Simulation summary

We ran r2SCAN on ZrCoSn (Pnma, orthorhombic) and found that its magnetisation is 0.00 T, its size of the spin polarisation at Fermi level is 0.0 % and its lead of parallel spins over the best other order is -32 meV per magnetic atom.